Calculated properties

At the LDA level, the (10-10) surface of rhombohedral AgCuNiSn (R-3m, #166) (6.3 Å film) shows a density of states within about 0.2 eV of the Fermi energy of 0.549 states/eV per atom.
According to SG4, the (100) surface of orthorhombic TaNbNi (Fddd, #70) (3.8 Å film) (remark: doubtful: the average over energy may be far from the value at the Fermi level itself, and can even change the other way) has a density of states within about 0.2 eV of the Fermi energy of 1.331 states/eV per atom.
According to r2SCAN+SOC, hexagonal InBi (P-6m2, #187) has a density of states within about 0.2 eV of the Fermi energy of 0.553 states/eV per atom and an average electron speed at the Fermi level of 9.343 10⁵ m/s.
At the r2SCAN level, the (101) surface of Ti5In4Al (P4/mmm) (11.6 Å film) shows a density of states within about 0.2 eV of the Fermi energy of 0.818 states/eV per atom.